Formula & Symmetry & Case & Functional & Remark & Result \\
\hline
titanium vanadium ruthenium silicide (Ti3VRu2Si4) & Amm2, orthorhombic & +3% uniaxial strain along [010] & DFT-r2SCAN & - & atomic volume 14.5 A^3/atom \\
vanadium telluride (VTe) & Cmcm, orthorhombic & - & DFT-PBEsol & - & largest V–ligand distance in the first coordination shell 2.771 Å \\
tantalum molybdenum carbide (Ta3MoC4) & R-3m, rhombohedral & - & DFT-HSE06 & - & calculated VBM–CBM gap 0.00 eV \\
lithium barium tin oxide (Li2BaSnO4) & I-42m, tetragonal & - & HLE16 & - & average electron effective mass 0.75 mₑ \\
Co3Pt2Pd5 & P4/mmm & - & EAM (force field) & without LO-TO splitting & top zone-centre optical mode 252 cm-1 \\
niobium molybdenum selenide (NbMoSe4) & P-3m1, trigonal & -3% uniaxial strain along [11-20] & r2SCAN+D3(BJ) & - & density of states within about 0.4 eV of the Fermi energy 0.384 states/eV per atom; strain energy Es 10.13 meV per atom; uniaxial stress (tension positive) -5.050 GPa \\
C18H10S2 & P21/c, monoclinic & - & rVV10 & - & ΔHf -0.07 eV/atom \\
Y-Ni-Pb compound YNiPb & P63/mmc, hexagonal & - & DFT-PBEsol & - & elastic constant C33 101.8 GPa; elastic constant C44 54.60 GPa; Poisson's ratio (Voigt–Reuss–Hill average) 0.314; polycrystalline P-wave velocity 3.847 km/s; transverse wave speed cT in a polycrystalline solid 2.003 km/s; Debye characteristic temperature from elastic data 243.2 K \\